According to DFT (PBE), ZnAl2S2Se2 (Cmm2) (remark: doubtful) has a hole mass (harmonic mean over directions) of 0.690 m_e.
According to DFT (PBEsol), BaAl2TiO6 (P4/mmm) (on the lattice of SrAl2TiO6) has a hole mass (harmonic mean over directions) of 1.612 m_e.
According to DFT (LDA), LiGaBr4 (Cmmm) has a hole mass (harmonic mean over directions) of 0.962 m_e.
According to LDA (VWN), Li5Cl4Br (I4/mmm) (at 16 GPa) has a hole mass (harmonic mean over directions) of 0.707 m_e.